Simulation summary

Ge₈S₃Se₅ (P1, No. 1) | HSE06 | calculated largest spacing between adjacent energy levels near the Fermi level 1.530 eV | calculated ε(lowest unoccupied) − ε(highest occupied) 1.530 eV
Cu3AsS4 (I-42m), Cr substituting for As, 1 in 4 | PBEsol | density of electronic states g(E) within roughly 0.4 eV on either side of the Fermi level 0.304 states/eV per atom | spin polarization around the Fermi energy 18.47 % | total spin moment per cell 0.952 μB | maximum spin magnetic moment on a single atom 1.344 μB
USeO5 (P21/m) | HSE06+D3(BJ) | calculated band gap 4.1 eV
V2Ni3 (Cmcm), (001) surface, 8.2 Å film | r2SCAN | average nearest-neighbor distance ⟨dNN⟩ 2.419 Å | distance between the top and bottom atomic planes of the slab 6.150 Å | minimum distance between any two atoms 2.372 Å
CoPtCuAl5 (P4mm), (110) surface, 8.0 Å film | HSE06 (remark: doubtful) | work function Φ 4.7 eV
CsTlIn₂I₄ (P2/m, No. 10), barium at the cesium position (Ba(Cs)), site fraction 1/4 | HSE06 | substitution energy 0.0 eV
3R-NbSe₂ (R3m, No. 160), tantalum at the niobium position (Ta(Nb)), doped with 14.3% tantalum | rVV10 (remark: doubtful: the cells may differ in a second way, such as a distortion that only some of them made, so their differences needn't come from the stated change) | density of electronic states g(E) within roughly 0.4 eV on either side of the Fermi level 0.739 states/eV per atom
ScAlGa₂Nb₄O₁₆ (P1, No. 1) | r2SCAN | average volume per atom 11 Å³ per atom